DFT results

r2SCAN+rVV10//rev-vdW-DF2 gives the adsorbate cyclo[C(CH3)CH2CH2CH2CH] on an Al3Sc(111) slab with Al and Sc both in the terminating layer (remark: the same calculation in rev-vdW-DF2 missed its lab check on binding energies) an adsorption Gibbs free energy ΔG_ads(T, p) at T = 200 °C and p = 10 Pa, harmonic approximation of 0.57 eV, an adsorption Gibbs free energy ΔG_ads(T, p) at T = 300 °C and p = 10 Pa, harmonic approximation of 0.82 eV and an adsorption Gibbs free energy ΔG_ads(T, p) at T = 400 °C and p = 10 Pa, harmonic approximation of 1.07 eV.
HSE predicts that a Cr dopant on a Si site (Cr_{Si}) in α-quartz silicon(IV) oxide in P3221, no. 154 (charge +1, spin 1/2, about C2 symmetry, nucleus: Cr with 4 O at 1.67 to 1.68 Å, part of the defect and with the most spin) (remark: not checked against measurements) has a ⁵³Cr quadrupole coupling constant of 30.7 MHz and an electric field gradient asymmetry parameter of 0.15.
r2SCAN+rVV10 predicts that a regular Si-Si bond near the interface of SiO2 on Si(001) (model 2) (1.9 Å into the Si from interface 1, total charge 0, reaction: Si-Si + H2 → Si-H + H-Si) (remark: one path at one site in one model; not checked against measurements) has an Ea,fwd of 1.84 eV, an activation energy of the reverse reaction of 1.87 eV and a reaction energy ΔEr (EFS − EIS) of -0.03 eV.
HSE gives a Sr dopant on a Zr site (Sr_{Zr}) in monoclinic zirconium(IV) oxide (remark: this charge state isn't settled) a Sr–O nearest-neighbour bond length for charge -2 of 2.28 angstrom and a Δr(Sr) from the lattice site, q = -2 of 0.09 angstrom.
r²SCAN predicts that a F interstitial next to a H interstitial (F_{i}–H_{i}) in c-diindium trioxide (charge 0, C1 symmetry, local vibrational mode: the 2nd highest of 6, a bend or wag of H across its bond to O) has a harm. freq. of 978 cm-1 and a harmonic vibrational frequency with ¹⁸O substituted for ¹⁶O at an O site 0.98 Å from the defect H atom of 976 cm-1.
rev-vdW-DF2//PBE0-D3(BJ) predicts that the gas-phase reaction CH3CHCO → CH3CH + CO (remark: not checked against measurements) has a ΔrH(298 K) of 338.3 kJ/mol.
r2SCAN with HSE06 band edges gives a Cr dopant on an Al site (Cr_{Al}) in aluminium nitride (remark: this method missed its lab check on levels) a zero-phonon line for hole capture in charge state 0 of 2.87 eV, a relaxation energy for hole capture in charge state 0 of 0.75 eV, an average phonon energy for hole capture in charge state 0 of 82 meV, a lower limit of the Huang-Rhys parameter for hole capture at q = 0 of 9.2, a classical activation barrier to radiationless hole capture at a centre of charge 0 of 1.49 eV and an emission FWHM at 300 K for hole capture in charge state 0 of 0.61 eV.
r2SCAN ΔSCF on r2SCAN+rVV10 geometries predicts that a surface O atom (bonded to 2 Al, and to Al of the adsorbate; accepting an H bond from O; level with the adsorbate-free surface's top heavy atom) beside the adsorbed product of the step O-H* + AlMe2(OiPr) → O-AlMe(OiPr)* + CH4 on hydroxylated α-Al2O3(0001), with 15.3 bridging OH per nm² (coverage 0.73 per nm²) (remark: its lab check passed, but had no case like this; the product may have lower forms) has a BE(O 1s) relative to E_vac of the surface prior to adsorption (single-line experimental calibration) of 533.88 eV, an O 1s binding energy shift relative to the substrate peak of -0.36 eV, an initial-state contribution to the O 1s core-level shift relative to the substrate peak of -0.68 eV and a screening component of the substrate-referenced oxygen 1s binding-energy shift of 0.32 eV.
PBEsol ΔSCF on r2SCAN+rVV10 geometries gives a surface Zn atom (bonded to 3 O, and to N of the adsorbate; 1.5 Å below the adsorbate-free surface's top heavy atom) beside intact adsorbed ZrCp(NMe2)3 on bare amorphous InGaZnO4 (coverage 0.86 per nm²) (remark: its lab check passed, but had no case like this; one small patch, and a learned potential made the glass; its calibration, in a metal, may not carry over; at best metastable, as a reacted form is lower) a BE(Zn 2p3/2) relative to E_vac of the surface prior to adsorption (single-line experimental calibration) of 1026.99 eV.
ωB97M-V//ωB97X-D3(BJ) predicts that the gas-phase dissociative electron attachment e⁻ + AlMe2(vinyl) → AlMe(vinyl)⁻ + CH3 (remark: not checked against measurements) has a thermochemical onset at 0 K of 2.59 eV.
ωB97M-V//ωB97X-D3(BJ) gives gaseous MoCl4(NEtMe)⁻ (triplet, anion of: tetrachloro(ethylmethylamido)molybdenum) (remark: the singlet is spin-contaminated, so the true gap is probably about twice this) a ΔE_elec(singlet − triplet) of 0.35 eV.
r²SCAN predicts that an O atom (bonded to 3 Ga; 3.06 Å from the defect) (the lower in shift of 2 such) at an O vacancy (charge 0; the missing O was bonded to 3 Ga; nearest metals Ga at 1.6 Å, Ga at 1.6 Å, Ga at 1.9 Å, Ga at 3.4 Å and Ga at 3.5 Å) in Ga2O3 in the amorphous state (remark: not checked against measurements; a learned potential made the glass; with the core hole its sign may differ) has an initial-state oxygen 1s core-electron binding energy minus its mean value in the film without defects of 0.29 eV and an initial-state O 1s core-level binding energy shift relative to the same atom in the defect-free structure of 0.03 eV.
LAK gives MgIn in P4/mmm, no. 123 (remark: not checked against measurements) a total Fermi surface area, summed over both spins of 37.8 Å⁻², an average Fermi velocity of 15.5 ×10⁵ m/s and a g(EF), electronic density of states per atom at the Fermi level of 0.359 states/(eV atom).
ωB97M-V//ωB97X-D3(BJ) gives gaseous SbCl2(SH) (name: dichloro(sulfanyl)antimony) (remark: not checked against measurements) a first vertical ionization energy of 10.10 eV, an IP_ad of 9.62 eV, a vertical electron affinity of 0.35 eV, an adiabatic electron affinity (AEA) of 1.90 eV and a vertical detachment energy (VDE) of the anion of 3.32 eV.
PBE0-D3(BJ)//ωB97X-D3(BJ) gives the gas-phase dissociative electron attachment e⁻ + TaCl3(OtBu) → TaCl3 + OtBu⁻ (remark: not checked against measurements; a ground state's spin is unsure) a thermochemical onset at 0 K of 2.99 eV.
r2SCAN+rVV10 predicts that a supported Mo_3 cluster on NH2- and NH-covered β-Si3N4(10-10) (4.5 and 4.5 per nm², respectively) (lowest flat-lying form) (remark: may include a change of the surface itself; the flat form isn't level) has a minimum Mo–Mo distance within the cluster of 2.17 angstrom, a shortest distance to a surface N atom of 2.35 angstrom, a net atomic charge summed over the cluster, Bader method of 0.16 e, a ms of the cluster (Hirshfeld, net) of 1.8 μ_B and a cluster–support adhesion energy, E_adh (gas-phase cluster fixed in the adsorbed geometry as reference, positive for binding) of 2.74 eV.
r²SCAN gives the fcc Cu(111)/TiN(111)/fcc Cu(111) junction with 15 atomic layers of N-terminated rock-salt TiN (listed from the bottom up, matched at 13:9:13 surface cells, strained by up to 1%, each crystal's close-packed rows turned from the last one's by 14° then 14°, the two leads aligned) (remark: an idealized interface) a Q_Bader/A of the lower Cu of 4.4 e/nm², a TiN net Bader charge per unit interface area of -8.9 e/nm² and a top Cu net Bader charge per unit interface area of 4.4 e/nm².
HSE predicts that Ni on Ga's site in zinc-blende GaP in F-43m (remark: this method missed its lab check on levels) has an emission FWHM at 300 K for hole capture in charge state -2 of 0.22 eV.
PBEsol + Boltzmann transport with a constant relaxation time gives Li3In2 in R-3m (r2SCAN structure) (remark: the same calculation in r2SCAN missed its lab check on Hall coefficients for a constant mean free path) an initial slope dρ_H/dB of the ordinary Hall resistivity for B ∥ a at 295 K (negative if electron-like) of 1.81 ×10⁻¹⁰ m³/C, a low-field ordinary Hall coefficient RH at 295 K for B ∥ c of 5.59 ×10⁻¹⁰ m³/C and a directional mean of the ordinary Hall coefficient for ωcτ ≪ 1 at 295 K (RH < 0 for electrons) of 3.07 ×10⁻¹⁰ m³/C.
HISS predicts that oxygen vacancy near the a-HfO2/a-SiO2 interface (model 2) (1.0 Å into the amorphous HfO2 from interface 1, total charge +1, reaction: H in the O vacancy → the vacancy + H on a nearby anion) (remark: one path at one site in one model; not checked against measurements) has an Ea,fwd of 2.67 eV, an activation energy of the reverse reaction of 0.27 eV and a reaction energy ΔEr (EFS − EIS) of 2.41 eV.
transition-state theory on HSE06-D3(BJ)//r2SCAN+rVV10 predicts that the reaction O-H* + MoCp2H2 → O-MoH(C5H5)2* + H2 (MoCp2H2 = bis(cyclopentadienyl)dihydridomolybdenum) on a-TiO2 (4.1 OH/nm²) (1.46 nm² cell, gas at 10 Pa) (remark: not checked against measurements; one patch of a glass that a learned potential made) has a base-10 logarithm of the product desorption rate constant in s⁻¹ at 250 °C of 12.4.
scalar-relativistic r2SCAN gives the isolated neutral Se–Au diatomic system (lowest electronic state found, positive if the Au end is positive) a μ(R = 0.35 Å) of -2.86 D, a μ(R = 0.4 Å) of -2.51 D, a μ(R = 0.45 Å) of -2.17 D, a μ(R = 0.5 Å) of 0.38 D, a μ(R = 0.6 Å) of 2.80 D and a μ(R = 0.7 Å) of 2.93 D.
ωB97M-V/SMD//B3LYP-D4 gives the first transition state in the aqueous cleavage of the Ti-N bond of TiF3-NH2 (a cluster model of the oxidised surface of a nitride of Ti) by HF with H3O⁺ (3 further explicit waters, etchant at 1 mol/L, its parts already together, a path on which the metal first binds the new group; at this point: Ti-F forms and H transfer) a Wiberg bond order (WBO) of the titanium–nitrogen bond to the leaving group of 0.41, an intrinsic atomic orbital partial charge on the central titanium atom of 1.62 e, an IAO charge on the leaving N of -0.78 e and a Ti-F WBO (bond being formed) of 0.05.
RPBE on PBEsol geometries gives oxygen interstitial at a 71° mixed dislocation with Burgers vector b = 1/2⟨111⟩ in wolfram in Im-3m, no. 229 (Burgers vector 1/2⟨111⟩, line along ⟨111⟩, glide plane (110), one defect per 8.2 Å of line) (remark: the same calculation in r2SCAN missed its lab check) a dislocation binding energy Eb (Eb > 0 means attraction) of 2.67 eV.